Computed values

Task: estimate the SG4 result for ordered Cd<sub>0.5</sub>Zn<sub>0.5</sub>Se<sub>0.5</sub>Te<sub>0.5</sub> (R3m).
Answer: formation energy per atom -0.39 eV per atom

Task: estimate the r2SCAN result for K2LiTiCl6 (P-3m1).
Answer: formation energy per atom -2.11 eV per atom

Task: estimate the r2SCAN+D3(BJ) result for C<sub>8</sub>H<sub>18</sub>P<sub>2</sub>O<sub>4</sub> (C2/m).
Answer: formation energy per atom -0.40 eV per atom

Task: estimate the PET-OMat-S (machine-learned potential) result for A15 Cr3Pt (Pm-3n).
Answer: formation energy per atom 0.00 eV per atom

Task: estimate the r2SCAN-L result for CGe<sub>6</sub>Si<sub>3</sub> (I-4m2) (remark: doubtful: it includes the strain energy of another functional's geometry).
Answer: formation energy per atom 0.25 eV per atom

Q: What does SevenNet-0 (machine-learned potential) give for Al<sub>2</sub>CMo<sub>6</sub> (I4/mmm)?
A: The formation energy per atom is -0.11 eV per atom.

Q: What does PET-OMat-S (machine-learned potential) give for S<sub>4</sub>TiW (Cm) (remark: doubtful: it includes the strain energy of another functional's geometry)?
A: The formation energy per atom is -0.93 eV per atom.

Q: What does WC give for MgCu2SnS4 (I-42m)?
A: The formation energy per atom is -0.63 eV per atom.